DFT results

Calculations on NiBr$_3$ (R$\bar{3}$c) with vdW-DF2 yield an electronic DOS in a window of about ±0.2 eV centered on the Fermi energy of 1.180 states/eV per atom.

Calculations on In2S2Te (R3m) with LDA yield an electronic DOS in a window of about ±0.2 eV centered on the Fermi energy of 0.255 states/eV per atom.

With LDA+SOC, we obtain for MnAu$_2$Ga (Fm$\bar{3}$m) (lattice fixed to that of MnRh$_2$Ga) an electronic DOS in a window of about ±0.2 eV centered on the Fermi energy of 0.384 states/eV per atom, a maximum atom-resolved spin moment of 3.243 Bohr magnetons and a largest single-atom μ$_{orb}$ (magnitude) of 0.017 Bohr magnetons.

Calculations on Se$_2$Br (C2/m) with B1WC yield a calculated band gap of 1.1 eV.

With SevenNet-l3i5 (machine-learned potential), we obtain for Pb$_2$PtO$_2$F$_2$ (I4/mmm) an atomic volume of 17 Å^3/atom.

With r2SCAN, we obtain for D019 Ti$_3$Al (-1% (11$\bar{2}$0) biaxial strain) a lattice strain Δd/d$_0$ of the (11$\bar{2}$0) planes of 0.821 %.

With r2SCAN, we obtain for HfRuRhIn (P$\bar{4}$3m) a relative energy E$_{rel}$ (reference: F$\bar{4}$3m ordering) of -8.787 meV/atom.

Calculations on PdTe (F$\bar{4}$3m) with r2SCAN yield an electronic DOS in a window of about ±0.2 eV centered on the Fermi energy of 0.793 states/eV per atom, a Hill-averaged shear modulus G$_H$ of 3.41 GPa, an isotropic Young's modulus in the Voigt–Reuss–Hill (VRH) scheme of 10.07 GPa, a total energy with respect to the P63/mmc structure of 188.3 meV/atom, a VRH Poisson's ratio of 0.478 and a longitudinal acoustic velocity (polycrystalline average) of 3.338 km s⁻¹.